Q: What does RPBE on r2SCAN geometries give for Au on the Zr site (Au_{Zr}) in zirconium monocarbide (Fm-3m) (remark: not checked against measurements)?
A: The solution energy of Au relative to bulk Au and bulk Zr is 6.79 eV.

Task: estimate the r2SCAN meta-GGA result for Cl trapped at a vacancy of Ti in pentatitanium trisilicide (P6_3/mcm) (ground-state Ti vacancy site, 5 Ti around Cl, vacancy formation counted, Cl referenced to gas-phase Cl2, removed Ti to the element) (remark: not checked against measurements; a site further from the vacancy may bind it more).
Answer: solution energy E_sol excluding zero-point energy 1.10 eV and heat of solution with zero-point correction 1.14 eV

Q: What does optB86b-vdW on r2SCAN geometries give for Cu on the Al site (Cu_{Al}) in purple gold (Fm-3m) (Δμ_i ≤ 0 and vacancy E_f ≥ 0 as the only bounds on the rich limits, no limits from other compounds) (remark: not checked against measurements)?
A: The Cu impurity formation energy in the Au-rich limit, referenced to bulk Cu is 0.24 eV and the Cu impurity formation energy in the Al-rich limit, referenced to bulk Cu is 0.90 eV.

Q: What does PBEsol on r2SCAN geometries give for an Au substitutional on N in Nb4N3 (#139) (the lowest of the inequivalent sites, rich limits set by the pure elements or spontaneous vacancies, ignoring other compounds) (remark: not checked against measurements)?
A: The Au impurity formation energy in the Nb-rich limit, referenced to bulk Au is 5.41 eV and the Au impurity formation energy in the N-rich limit, referenced to bulk Au is 8.13 eV.

Q: What does r2SCAN meta-GGA give for amorphous As2Se3 with one added Ru atom (+4 charge state, Fermi level at the middle of the gap, averaged over supercells using the most stable site in each) (remark: not checked against measurements; a learned potential made the glass; the guest binds to a flaw of the glass in some cells)?
A: The dissolution energy relative to bulk Ru is 2.72 eV and the E_sol vs. isolated Ru atom is -3.55 eV.

Q: What does r2SCAN meta-GGA give for P trapped at a vacancy of Al in AlTi2C (P6_3/mmc) (P with 6 Ti and 6 Al neighbors, incl. vacancy formation, μ_P from PH3 with H2 released, μ_Al from pure Al) (remark: not checked against measurements)?
A: The solution energy E_sol excluding zero-point energy is -0.72 eV and the heat of solution with zero-point correction is -0.93 eV.

Task: estimate the RPBE on r2SCAN geometries result for Os on the Ta site (Os_{Ta}) in tantalum mononitride (P-62m) (lowest-energy inequivalent site) (remark: not checked against measurements; may not be converged with the cell's size).
Answer: solution energy of Os relative to bulk Os and bulk Ta 3.85 eV

Q: What does r2SCAN+rVV10 on r2SCAN geometries give for amorphous Al2O3 with one added Au atom (+2 charge state, Fermi level at the middle of the gap, averaged over supercells using the most stable site in each) (remark: not checked against measurements; a learned potential made the glass)?
A: The dissolution energy relative to bulk Au is 4.51 eV and the E_sol vs. isolated Au atom is 0.69 eV.

Q: What does PBEsol on r2SCAN geometries give for Re on the Os site (Re_{Os}) in AlOs (Pm-3m) (Δμ_i ≤ 0 and vacancy E_f ≥ 0 as the only bounds on the rich limits, no limits from other compounds) (remark: not checked against measurements)?
A: The Re impurity formation energy in the Os-rich limit, referenced to bulk Re is 0.70 eV and the Re impurity formation energy in the Al-rich limit, referenced to bulk Re is 0.00 eV.

Task: estimate the r2SCAN meta-GGA result for Ti on the Ru site (Ti_{Ru}) in ruthenium monosilicide (Pm-3m) (remark: not checked against measurements).
Answer: solution energy of Ti relative to bulk Ti and bulk Ru 1.39 eV

Q: What does r2SCAN meta-GGA give for an interstitial Br atom (Br_{i}) in rhodium aluminide (Pm-3m) (ground-state configuration, Br adjacent to 2 Al and 4 Rh, for HBr reacting to give dissolved Br and free H2) (remark: not checked against measurements; the small cell strains the interstitial, raising its energy)?
A: The solution energy E_sol excluding zero-point energy is 10.01 eV and the heat of solution with zero-point correction is 10.03 eV.

Task: estimate the RPBE on r2SCAN geometries result for Sb on the Rh site (Sb_{Rh}) in rhodium monosilicide (Pnma) (remark: not checked against measurements).
Answer: solution energy of Sb relative to bulk Sb and bulk Rh 3.91 eV

Q: What does DD-PBE0 on r2SCAN geometries give for interstitial Ni in amorphous SiBCN containing 8% H (-1 charge state, Fermi level at the middle of the gap, averaged over supercells using the most stable site in each) (remark: not checked against measurements; the glass is a bond-switching model; the guest binds to a flaw of the glass in some cells; the glass settled further in some cells)?
A: The E_sol vs. isolated Ni atom is -2.45 eV.

Task: estimate the PBEsol on rescaled r2SCAN geometries result for an interstitial O atom (O_{i}) in tungsten semicarbide (P-31m) (ground-state configuration, O adjacent to 4 W and 3 C, for H2O reacting to give dissolved O and free H2) (remark: not checked against measurements).
Answer: solution energy E_sol excluding zero-point energy 2.33 eV and solution energy including r2SCAN zero-point energy 2.13 eV

Q: What does optB86b-vdW on r2SCAN geometries give for Os on the Si site (Os_{Si}) in titanium disilicide (Fddd) (remark: not checked against measurements)?
A: The solution energy of Os relative to bulk Os and bulk Si is 1.57 eV.

Task: estimate the PBEsol on r2SCAN geometries result for amorphous Ti38B25N37 with one added Sn atom (relaxed from the largest voids, site-averaged) (remark: not checked against measurements; a learned potential made the glass).
Answer: dissolution energy relative to bulk Sn 1.34 eV